Simulation summary

| Compound | Symmetry | System | Theory | Result |
|---|---|---|---|---|
| Fe3Co (010) | Immm, No. 71 | film 7.9 angstroms in thickness | r2SCAN meta-GGA | density of states within about 0.2 eV of the Fermi energy 0.622 states/eV per atom; spin polarization near the Fermi level -58.70 %; largest on-site spin moment 2.914 Bohr magnetons |
| TiC | - | (001)-oriented film, thickness: approx. 11 Å | revPBE | density of states within about 0.2 eV of the Fermi energy 0.157 states/eV per atom |